{"formula": "Fe4Co3Pt", "sg": "P4/mmm", "xc": "r²SCAN+rVV10", "total magnetic moment per atom [Bohr magnetons per atom]": 2.31}
{"formula": "CdZn3Se2Te2", "sg": "#6", "case": "at 1.5 gigapascals", "xc": "r2SCAN", "remark": "doubtful", "harmonic mean of the directional hole effective masses [m_e]": 0.477}